Calculated properties

Within r²SCAN, the (110) surface of WSnS3Te in Imm2 (10.5 Å film) is found to have a WF of 5.19 eV.

the (110) Hf₅In₃ surface in P4/mmm (10.9 Å thick) was studied in GGA-PBEsol, where its WF equals 4.02 eV.

The (010) surface of Ni3Si4 in C2/m (7.2 Å film) was studied in GGA-PBEsol, where its WF equals 5.05 eV.

the (010) Y₄Co₄Ga surface in C2/m (8.0 Å thick) was studied in GGA-PBEsol, where its WF equals 3.30 eV.

Within HSE, a (0001)-oriented slab of cobalt (approx. thickness 15 Å, Fe instead of the outermost Co) is found to have a WF of 4.03 eV.

Within HSE, the (010) RhNi₃Si₂ surface in Pmc2₁ (13.8 Å thick) (remark: doubtful) is found to have a WF of 4.61 eV.

A neutral Sb vacancy (site 5 of 6) in a sheet of Sb₆S₄Te₅ (30-atom simulation cell) was studied in HSE (remark: doubtful), where its WF equals 5.36 eV.

Within vdW-DF2, a (112̄0)-oriented slab of TiZnGa (≈8-Å-thick layer) is found to have a WF of 4.83 eV.

Within GGA-PBEsol, the (110) Y₄HfN₅ surface in I4/m (21.3 Å thick) is found to have a WF of 1.52 eV.

An isolated sheet of TaWS₄ in Pmmn (1 monolayer) was studied in r²SCAN+D3(BJ), where its WF equals 6.00 eV.

Within HSE, the (110) LaSc₂Ni surface in P4/mmm (11.4 Å thick) is found to have a WF of 3.18 eV.

Within HSE, the (101̄0) WCo surface in R3̄m (5.4 Å thick) is found to have a WF of 4.53 eV.

the (101) Nb₅Mo₄Ru surface in P4/mmm (12.5 Å thick) was studied in GAM, where its WF equals 3.48 eV.

Within GGA-PBEsol, the (001) NbNi₄P₂ surface in P4₂/mnm (5.3 Å thick) is found to have a WF of 4.83 eV.

the (112̄0) GeSi₃C surface in R3̄m (5.4 Å thick) was studied in GGA-PBEsol, where its WF equals 4.61 eV.

Within HSE, the (100) BaAg₂GaSn surface in P4/nmm (11.8 Å thick) is found to have a WF of 3.58 eV.

the (110) TiNbMnRu surface in F4̄3m (4.3 Å thick) was studied in LDA (remark: doubtful), where its WF equals 4.57 eV.

Within GGA-PBEsol, a (112̄0)-oriented slab of LiCrSe₂ (slab thickness ca. 7 Å, Miller indices {110} in the underlying cubic lattice, Cu substitution at the outermost Li positions) is found to have a WF of 4.88 eV.

Within HSEsol, the (010) surface of NiCu4Al2 in Cm (7.1 Å film) is found to have a WF of 4.60 eV.

Within r²SCAN+rVV10, the (001) vanadium tetraphosphide surface in C2/c (5.4 Å thick) is found to have a WF of 5.23 eV.

Within HSE, the (100) HfPdGa₂ surface in Pnma (13.0 Å thick) is found to have a WF of 4.15 eV.

The (100) surface of Ge11C in C2 (4.1 Å film) was studied in HSE (remark: doubtful), where its WF equals 4.58 eV.

the (100) ZrGaSe surface in P4/nmm (9.1 Å thick) was studied in HISS, where its WF equals 4.21 eV.

the (110) VRh₄Pt₄ surface in I4/mmm (17.3 Å thick) was studied in r²SCAN, where its WF equals 5.15 eV.